Q: What does r2SCAN+rVV10 give for a free-standing (101) film of 16 cation layers cut from polar orthorhombic (Pca21) HfO2 (polar axis c, bare, faces named by its polarization as cut) (remark: this method missed its lab check; the film left that phase as it relaxed, and what it became depends on the search; the phase may yet survive in DFT; a lower form may have been missed)?
A: The interlayer relaxation between cation layers 1 and 2 relative to the bulk (numbered from the positive polar surface) is -5.2 %, the interlayer relaxation between cation layers 2 and 3 relative to the bulk (numbered from the positive polar surface) is 5.7 %, the interlayer relaxation between cation layers 3 and 4 relative to the bulk (numbered from the positive polar surface) is 7.4 %, the interlayer relaxation between cation layers 4 and 5 relative to the bulk (numbered from the positive polar surface) is 3.0 %, the interlayer relaxation between cation layers 5 and 6 relative to the bulk (numbered from the positive polar surface) is 0.4 % and the interlayer relaxation between cation layers 6 and 7 relative to the bulk (numbered from the positive polar surface) is 8.2 %.

Task: estimate the r2SCAN+rVV10 result for a freestanding (001)-oriented monoclinic ZrO$_{2}$ (P21/c) thin film with a thickness of 2 cation layers (2 O removed per 27 Å² of each surface, with 2 F added in place of each) (remark: not checked against measurements).
Answer: surface relaxation of the metal-layer spacing d_1,2 compared with the bulk crystal (first layer outermost, mean of both surfaces) 1.2 %

Task: estimate the r2SCAN+rVV10 result for a free-standing (100) film of 6 cation layers cut from polar orthorhombic (Pca21) Hf0.5Zr0.5O2 (polar axis c, Hf and Zr in alternate planes, with 2 × (O replaced by 2 F) on each face per 26 Å² cell) (remark: not checked against measurements).
Answer: interlayer relaxation between cation layers 1 and 2 relative to the bulk (numbered from the positive polar surface) 0.8 %, interlayer relaxation between cation layers 2 and 3 relative to the bulk (numbered from the positive polar surface) 0.0 %, interlayer relaxation between cation layers 3 and 4 relative to the bulk (numbered from the positive polar surface) 0.0 %, interlayer relaxation between cation layers 4 and 5 relative to the bulk (numbered from the positive polar surface) 0.0 % and interlayer relaxation between cation layers 5 and 6 relative to the bulk (numbered from the positive polar surface) 1.1 %